Computed values

MnRu (Pm-3m), (111) surface, ending in half a plane of Ru over Mn
functional: r²SCAN
E_vac − EF: 4.13 eV

rutile germania, substitutional fluorine impurity at the oxygen site (F_{O}), in the growth that favours it most
functional: r2SCAN with HSE06 band edges
defect formation energy at mid-gap: -0.30 eV